Simulation summary

HfCoZn (Cmcm) | MACE-MPA-0 (machine-learned potential) | volume 15.1 Å³/atom
elemental ruthenium, +3% uniaxial strain along [11-20] | HSE06 | calculated band gap 0.00 eV [lab value: unstrained Ru (hexagonal, P63/mmc): band gap = 0 eV (a metal, no gap)]
Ti2RhNi (P4/mmm) | PET-OMat-S (machine-learned potential) | lowest optical phonon at the zone centre (negative if imaginary) 62.31 cm⁻¹
ordered AlAs₀.₅Sb₀.₅ (I4̄2d) | GGA-PBEsol | volume 25.8 Å³/atom
RaSrSTe (R3m), +3% uniaxial strain along [0001], other dimensions held | r2SCAN+rVV10 | calculated band gap 2.00 eV
NaCaScF6 (P3) | LDA (remark: doubtful) | hole mass (harmonic mean over directions) 4.145 m_e
ordered In₀.₅Ga₀.₅P₀.₂₅Sb₀.₇₅ (P3m1) | GGA-PBEsol | shear modulus (Hill average) 25.51 GPa | Young's modulus (Hill average) 65.57 GPa | elastic constant C11 86.47 GPa | elastic constant C12 37.14 GPa | elastic constant C13 25.77 GPa | elastic constant C33 108.0 GPa
BaLiN (I4mm) | AM05 | hole mass (harmonic mean over directions) 0.695 m_e
CrCdInF₆ (P312), on the lattice of MoCdInF6 | r²SCAN | mean distance to the nearest neighbour 2.072 Å | mean distance from the Cr site to its 6 nearest neighbours 1.936 Å
Pt₄CuAl₃ (P4/mmm), on the lattice of Ni4CuAl3 | optB86b-vdW | calculated band gap 0.00 eV
CuIn₄AlS₈ (P4̄2m) | r2SCAN+D3(BJ)-ATM | calculated smallest direct gap 0.985 eV
Sr₄SnAs (Cmcm) | GGA-PBEsol | bulk modulus 30 GPa